ωB97M-V//ωB97X-D3(BJ) run on gas-phase dissociation Pt(CO)2(NMe3) → Pt(CO)(NMe3) + CO (remark: not checked against measurements) finished: bond dissociation energy at 0 K = 0.60 eV
HISS run on α-Al2O3 (space group R-3c), Si on Al's site next to interstitial H, net spin 0 μB at charge 0 and 1 μB at charge -1 (remark: such values missed their lab check) finished: emission width at 0 K (hole capture at charge -1) = 0.88 eV
PBEsol on HSE06 geometries run on wurtzite GaN (space group P6₃mc), zinc-vacancy pair (ZnGa–VGa), charge -1, spin 3/2, about C1 symmetry, nucleus: Ga with 4 N at 1.93 to 1.95 Å, 5.16 Å from the atom with the most spin finished: net spin on the atom (in its Voronoi cell) = 0.000 electrons
optB88-vdW//rev-vdW-DF2 run on reaction Pt(acac)2(g) + 16 N2O(g) → Pt(s) + 10 CO2(g) + 7 H2(g) + 16 N2(g), acac: acetylacetonate (remark: this method missed its lab check, putting depositions too far uphill) finished: electronic reaction energy = -37.15 eV, reaction free energy with each gas at 1 bar (200 °C) = -49.72 eV, reaction free energy with each gas at 1 bar (300 °C) = -51.90 eV, reaction free energy with each gas at 1 bar (400 °C) = -54.13 eV
PBEsol ΔSCF on r2SCAN+rVV10 geometries run on Al(111) (clean surface), N atom (bonded to 2 C and Hf, and to Al of the surface; one of 2 alike) of intact adsorbed Hf(NEtMe)4, surface coverage 0.69 nm⁻² (remark: not checked against measurements) finished: core-level N 1s binding-energy shift (relative to N bonded to 2 C and Hf in gaseous Hf(NEtMe)4, after adding the adsorbate-free surface's work function) = 0.02 eV
HSE06-D3(BJ)//r2SCAN+rVV10 run on H-covered Si₀.₅Ge₀.₅(100) surface (2×1, 1 H on each dimer atom), etch step H(g) → H (on the site's neighbour Ge), with the surface's Ge-Ge parted (the first reaction of H• near the Ge-Ge back bond of (*Ge)(*Si)GeH2; once the site has reacted with 1 H2), near the site: one Ge that starts bonded to Si at 2.39, Ge at 2.43, Ge at 2.44 and Ge at 2.45 Å, 1.22 nm² cell (remark: its k-points omit Γ, so the gap may be too wide; one random arrangement of the alloy) finished: calculated gap of the thin slab with its surface states (before the step) = 2.15 eV, highest occupied level of the slab (before the step, relative to vacuum) = -5.27 eV, lowest unoccupied level of the slab (before the step, relative to vacuum) = -3.12 eV, calculated gap of the thin slab with its surface states (with the products adsorbed) = 0.97 eV
r2SCAN+rVV10//rev-vdW-DF2 run on the reaction HCOOH* → HCOO* + H* on Ru(10-15) precovered with 1.2 chd per nm², 1.69 nm² cell, chd: 1,3-cyclohexadiene (remark: the same calculation in rev-vdW-DF2 missed its lab check on clean surfaces' barriers; the clean surface's cell may differ in width) finished: energy of the transition state less that on the clean surface, both relative to the gas = 0.06 eV
RPBE//rev-vdW-DF2 run on cyclo[CH(SiI₂)CHCHCHCH]* on Si-terminated Mo₅Si₃(110) (remark: the same calculation in rev-vdW-DF2 missed its lab check; some starts fell apart, so it may be short-lived) finished: formation energy (against HI(g), SiH4(g), CH4(g) and H2(g)) = 4.71 eV
r²SCAN run on Re (space group P63/mmc), Co on Re's site at the I2 stacking fault on (0001) (remark: this method missed its lab check) finished: change in the fault energy per 1% of sites (estimated for a dilute random solution) = 10.2 mJ/m²
ωB97M-V//ωB97X-D3(BJ) run on gas-phase dissociation W(CO)4(NCMe)⁻ → W(CO)4⁻ + MeCN, NCMe: acetonitrile (remark: not checked against measurements; the ion may have a lower form) finished: dissociation energy at 0 K = 1.17 eV
r2SCAN+rVV10 run on layered hexagonal (held flat) AlN with Hf on 2.08% of the cation sites and C on 2.08% of the anion sites, stress-free, one quasi-random Al47HfCN47 cell finished: volume per cation site = 19.63 Å³, c/a ratio = 1.261
rev-vdW-DF2 run on reaction Ir(EtCp)(CO)2* + O* → Ir(cyclo[C(CHCH3)CHCHCHCH])(CO)2* + OH* on Ir(111) precovered with 7.4 O per nm², surface cell area 1.61 nm² finished: C-H distance in the transition state (breaking bond) = 1.33 Å, H-O distance in the transition state (forming bond) = 1.28 Å, magnitude of the transition state's imaginary frequency (rigid slab) = 1182 cm-1, net Bader charge on the adsorbate in the transition state = -0.49 e, zero-point correction to the forward barrier = -0.16 eV
HSE run on fluorine interstitial near the heterointerface of an amorphous HfO₂ film on amorphous InGaZn₄O₇, 6.1 Å into the amorphous InGaZn4O7 from interface 1, bonded to 1 In + 1 Zn at charge -1 (remark: one site in one model; shallow levels aren't counted) finished: stable charge across the gap of amorphous InGaZn4O7 = -1 e
r2SCAN on r2SCAN+rVV10 geometries run on F/a-HfO₂ at 6.7 F atoms nm⁻², N atom (bonded to 2 C and Hf, and to Hf of the surface; one of 2 alike) of intact adsorbed Hf(NMe2)4, surface coverage 0.84 nm⁻² (remark: one small patch, and a learned potential made the glass; the surface is metastable, as it has a lower form) finished: Bader charge of N (ground state) = -1.30 e, Bader charge of N (with the core hole, counting its charge) = -1.21 e, adsorbate's gain of Bader electrons with the core hole (which overstates the charge transfer) = 0.17, range of the initial-state N 1s shifts over the like atoms (highest less lowest) = 0.08 eV
rev-vdW-DF2//r2SCAN+rVV10 run on adsorbate-free anatase TiO₂(101), etch step *Ti + *OH + HCl(g) → *Ti-Cl + H2O(g) (HCl turning OH into H2O; once the site has reacted with 1 HCl), 1.16 nm² surface cell (remark: not checked against measurements; a higher saddle may lie on the way; the barrier may be largely the molecule's release from another site) finished: overall barrier (largest rise from any state to a later one, desorption included) = 0.67 eV
HSE run on ScAl7N8 (space group Cm), Ir on Al's site, an ordered alloy, on the 2a site with 4 N neighbours at a mean 1.91 Å, with the pure elements as reservoirs (remark: a hybrid suits this metal reservoir poorly; not checked against measurements) finished: formation energy with Fermi level in mid gap = 6.76 eV, most stable charge with Fermi level in mid gap = 0.00 e, formation energy with Fermi level at valence band top (charge +2) = 2.83 eV, formation energy with Fermi level at valence band top (charge +1) = 4.38 eV, formation energy with Fermi level at valence band top (charge 0) = 6.76 eV, formation energy with Fermi level at valence band top (charge -1) = 9.98 eV
PBEsol on HSE06 geometries run on wurtzite AlN (space group P6₃mc), calcium-zinc pair (CaAl–ZnAl), charge -1, spin 1/2, about Cs symmetry, nucleus: Al with 4 N at 1.87 to 1.90 Å, 4.5 Å from the atom with the most spin, mean of 2 alike finished: quadrupole coupling eQVzz/h of ²⁷Al = 2.41 MHz, net spin on the atom (in its Voronoi cell) = 0.004 electrons
HSE06-D3(BJ)//r2SCAN+rVV10 run on β-Si₃N₄(0001) with a NH₂ coverage of 6.0 nm⁻² and a NH coverage of 6.0 nm⁻², etch step (*N)2SiF2 + HF(g) + HF(g) → (*N)SiF3 + *NH + HF(g) (HF breaking the Si-N back bond, with a second HF as the proton's relay; once the site has reacted with 1 HF; the site also has a dative bond to *NH2), 1.50 nm² surface cell (remark: r2SCAN+rVV10 missed its lab check on barriers; a barrierless path may exist; a higher saddle may lie on the way; a lower path may exist; the saddle covers only a later part of the step; the saddle covers only part of the step) finished: reverse barrier (from the adsorbed products) = 0.74 eV
ωB97X-D3(BJ) run on gas-phase insertion Pt(CH3)3Cp + SiCl2 → Pt(SiCl2CH3)(CH3)2Cp finished: Hirshfeld charge on the Pt in the product = 0.40 e, Hirshfeld charge on the Si in the product = 0.25 e
RPBE on rescaled r2SCAN geometries run on cubic PtAl (space group P2₁3), isolated 0.73 nm thick (100) slab, thickness: 6 atomic layers, both terminations: Al/Pt, cut 0.92 Å above the next Al/Pt layer, top-face adsorbate: F (ordered, 4.2 atoms/nm²), T: 300 K, current: in-plane <100> axis of lower conductance (remark: not checked against measurements) finished: ballistic conductance per width = 3.52 G₀/nm, ballistic conductance per cross-sectional area = 0.368 ×10¹⁵ S/m², ratio to the bulk's ballistic conductance per area = 1.59, ratio to the bulk's conductivity (at the same constant relaxation time) = 1.45, ratio to the clean film's ballistic conductance (along the same crystal direction) = 0.752
r2SCAN+rVV10 run on Cl on a Si site at the Si-terminated CoSi₂(111)/bilayer graphene coincidence interface, most compressed Si site substituted, 1 solute/1.10 nm², supercell of 3:7 surface cells, relative rotation 10.9°, strain in graphene 0.1% and 0.1% (remark: not checked against measurements; an idealized interface, with no sites tried inside the graphene) finished: segregation energy from a substitutional site in bulk CoSi2 (negative if bound) = -0.25 eV
r2SCAN+rVV10 run on a shorted capacitor of polar (Pca21) Hf0.5Zr0.5O2 (001) between Ni(001) electrodes, 6 cation planes thick, ordered alloy, fcc Ni strained to fit the film, abrupt single-domain model, polarization counted from cubic fluorite, at the interface that the polarization points away from (remark: not checked against measurements) finished: areal density of contacts from the film's O to the electrode's Ni = 15.1 per nm², shortest length of contacts from the film's O to the electrode's Ni = 1.87 Å, mean length of contacts from the film's O to the electrode's Ni = 1.96 Å, areal density of contacts from the film's Hf to the electrode's Ni = 9.5 per nm², shortest length of contacts from the film's Hf to the electrode's Ni = 2.75 Å, mean length of contacts from the film's Hf to the electrode's Ni = 3.16 Å
HSE run on charge-compensated Gd/Si co-doped polar orthorhombic Hf₀.₅Zr₀.₅O₂ (Pca2_1) with Gd on 12.5% and Si on 6.25% of cation sites and vacancies on 3.12% of O sites, zero external stress, random alloy modelled by one Hf₁₃Zr₁₃Gd₄Si₂O₆₂ SQS (remark: not checked against measurements; the polar phase is strongly distorted; a more distorted form of the stress-free polar phase is lower) finished: lattice constant a = 5.265 Å, lattice constant b = 5.094 Å, lattice constant c = 5.124 Å
r²SCAN run on reduced-density amorphous InGaZnO₄ (ρ = 5.24 g cm⁻³), In atom (with a share of the trapped electrons; neighbours O at 2.07, 2.22, 2.50 and 2.51 Å; nearest metal Zn at 2.54 Å; 1.91 Å from the defect) at an O vacancy with one H 2.5 Å away (charge -1; as H on metal; the missing O was bonded to 1 In and 2 Zn; the metals nearest to the vacant site are Zn at 1.2 Å, In at 1.9 Å, Zn at 2.8 Å, Ga at 3.1 Å and Ga at 3.4 Å) (remark: a learned potential made the glass; metals trap two of the electrons, and in HSE06 such forms are almost never as stable as charge +1) finished: gain of s electrons in the atom's sphere (relative to the same atom without the defect) = 0.23
binary-encounter-Bethe (BEB) theory on G0W0 levels//ωB97X-D3(BJ) run on gaseous AlMeEt, name: ethyl(methyl)aluminium (remark: not checked against measurements) finished: electron-impact ionization rate coefficient (Maxwellian electrons, kT = 2 eV) = 8.2e-16 m³/s, electron-impact ionization rate coefficient (Maxwellian electrons, kT = 3 eV) = 4.7e-15 m³/s, electron-impact ionization rate coefficient (Maxwellian electrons, kT = 5 eV) = 2.4e-14 m³/s, electron-impact ionization rate coefficient (Maxwellian electrons, kT = 10 eV) = 1.1e-13 m³/s
GGA-PBEsol run on hydroxylated (101) face of α-cristobalite SiO₂ with 4.9 OH nm⁻² present as single silanols, band of the skeletal bend at CH bonded to two C and Hf (mixed with the bend of CH bonded to two C and Hf; skeletal bend at Hf bonded to 10 C, Cl and O; the higher in wavenumber of 2 such; 4 modes per cell) at the reacting site before the step O-Hf(C5H5)2Cl* + H2O → O-Hf(C5H5)2(OH)* + HCl (earlier: HfCp2Cl2 binds at O-H and loses Cl as HCl), cell area 1.6 nm² (remark: not checked against measurements) finished: infrared intensity (per cell, field normal to the surface) = 1.7 km/mol
r²SCAN run on vacancy-compensated Gd-doped Pca2₁ ZrO₂, Gd on 12.5% of cation sites and vacancies on 3.12% of O sites, lattice-matched to the polar phase's (001) plane under -2% biaxial strain, own minimum-energy orientation, cation disorder from a single Zr₂₈Gd₄O₆₂ SQS (remark: not checked against measurements) finished: energy relative to the monoclinic film = 3.8 meV per formula unit
LAK on r2SCAN geometries run on a-In–Ga–Zn–O with cation ratio In:Ga:Zn = 10:1:1, Zn atom (bonded to 5 O; to 4 O without the defect; 3.19 Å from the defect) at an O vacancy with one H 2.5 Å away (charge -1; as H on metal; the missing O was bonded to 3 In and 1 Ga; the metals nearest to the vacant site are Ga at 1.6 Å, In at 2.1 Å, In at 2.2 Å, In at 2.4 Å and In at 3.6 Å) (remark: such values missed their lab check; a learned potential made the glass; the structure isn't a minimum in HSE06; metals trap two of the electrons, and in HSE06 such forms are almost never as stable as charge +1) finished: quadrupole coupling C_Q of ⁶⁷Zn = 25.4 MHz
RPBE on r2SCAN geometries run on tetragonal Ta₄N₅ (space group I4/m), substitutional vanadium impurity at the tantalum site (remark: not checked against measurements) finished: solution energy (against bulk V and bulk Ta) = 0.20 eV
GGA-PBEsol run on Nb adatom at a close-packed Ta(110) step finished: distance to the nearest Ta atom (at the step's foot) = 2.56 Å, Bader charge (at the step's foot) = -0.07 e, magnitude of its Hirshfeld spin moment (at the step's foot) = 0.00 μB
GGA-PBEsol run on cubic Co (space group Fm3̄m), (112) facet, non-reconstructed, misoriented from the (111) plane (remark: not checked against measurements) finished: surface energy = 2.89 J/m2; vs observed: Co (Fm-3m): mean surface energy 2.282 J/m² (high temperature, near melting point)
transition-state theory on HSE06-D3(BJ)//r2SCAN+rVV10 run on MgF2(110), ligand transfer F* + SiHCl(CH3)2 → H* + SiFCl(CH3)2, which hands H to a top Mg atom (originally bonded to 5 F), 1.58 nm² cell (remark: r2SCAN+rVV10 missed its lab check on barriers; a lower path may exist; the barrier may be largely the molecule's release from another site; the products lie above the transition state) finished: log10 of the rate of crossing the barrier in s⁻¹ (from the gas at 1 Torr, per free site, 250 °C) = -5.5, log10 of the rate of crossing the barrier in s⁻¹ (from the gas at 1 Torr, per free site, 350 °C) = -4.5, log10 of the rate constant of crossing the barrier in s⁻¹ (from the adsorbed state, 150 °C) = -6.9, log10 of the rate constant of crossing the barrier in s⁻¹ (from the adsorbed state, 250 °C) = -3.3, log10 of the rate constant of crossing the barrier in s⁻¹ (from the adsorbed state, 350 °C) = -0.8